Simulation summary

With r²SCAN on r²SCAN+rVV10 geometries, we obtain for a C atom (in C3H9Si; bonded to 3 H and Si; one of 3 alike) of reacted SiHMe3 (split into C3H9Si (on Pt) and H (on Pt)) on Pt(111) (clean surface) (surface coverage 0.94 nm⁻²) (remark: other products may be lower) a Bader atomic charge q(C) in the electronic ground state of -0.71 e, an atoms-in-molecules (AIM) charge on C with the core vacancy present and its charge counted of -1.41 e and a ΔN_Bader of the adsorbate (core-hole state minus ground state, overestimates charge transfer) of 0.38.
With HSE06 ΔSCF on r²SCAN geometries, we obtain for an O atom (neighbours Ga at 1.89 Å (which has 4 O), Zn at 2.03 Å (4 O), In at 2.23 Å (5 O), In at 2.39 Å (6 O)) in amorphous In-Ga-Zn oxide (In:Ga:Zn = 3:1:1) (defect-free, quenched sample 5) (remark: not checked against measurements; a learned potential made the glass) an O 1s chemical shift in binding energy, referenced to the average of all O sites in the defect-free film of 0.11 eV.
Calculations on the band of the antisymmetric C-H stretch of CH3 bonded to Si (6 modes per cell) at the reacting site after the step SiMe3(NMe2) → SiMe3* + NMe2* on bare (110) surface of InAs (lateral cell size 1.6 nm²) with PBEsol (remark: not checked against measurements; the product may have lower forms) yield an out-of-plane IR intensity per cell of 6.9 km/mol.
Calculations on octafluorocyclobutane adsorbed on hydroxylated monoclinic HfO2(001), with 7.6 bridging OH per nm² (coverage 0.95 per nm², intact) with ωB97M-V//r²SCAN+rVV10 (remark: not checked against measurements) yield an E_slab+ads − E_slab − E_ads,free of -0.50 eV.